Within r2SCAN meta-GGA, neutral antisite Zr on the Zn sublattice (next to 4 Al, 4 Zn and 4 Zr) in orthorhombic Al3Zn3Zr2 (Pmmm) (32-atom supercell, referenced to the pure elements) is found to have a defect formation energy of 1.4 eV.
Within MACE-MPA-0 (machine-learned potential), a neutral Mn vacancy in Li2MnZrSe4 (P2/m) (32-atom cell, from the pure elements) (remark: not the ground state) is found to have a defect formation energy of 0.8 eV.
A neutral Co vacancy in monoclinic AgCoCu (C2/m) (36-atom supercell, referenced to the pure elements) was studied in BEEF-vdW (remark: doubtful: it includes the strain energy of another functional's geometry), where its defect formation energy equals 0.6 eV.
A neutral Si vacancy (9-fold site) in tetragonal Ce5Si3 (I4/mcm) (supercell size: 32 atoms, chemical potential limit: Ce-rich) was studied in DFT (PBEsol), where its defect formation energy equals 1.2 eV.
A neutral O vacancy (3-fold site) in NiBi2PtO6 (R3) (30-atom cell, from the pure elements) was studied in r2SCAN meta-GGA, where its defect formation energy equals 2.7 eV.
Neutral antisite Ni on the Ge sublattice (9-fold site) in orthorhombic Ge4Ni4Sc3 (Immm) (33-atom supercell, referenced to the pure elements) was studied in HSE06 hybrid DFT (remark: doubtful: it includes the strain energy of another functional's geometry), where its defect formation energy equals 1.8 eV.
Neutral H at an interstitial site in tetragonal N8TiZr7 (P4/mmm) (32-atom supercell, referenced to the pure elements) was studied in OFR2 (remark: doubtful: it includes the strain energy of another functional's geometry), where its defect formation energy equals 1.3 eV.
Neutral H at an interstitial site in monoclinic AuCu7Sn8 (P2/m) (32-atom supercell, referenced to the pure elements) was studied in MS-B86bl (remark: doubtful: it includes the strain energy of another functional's geometry), where its defect formation energy equals 1.0 eV.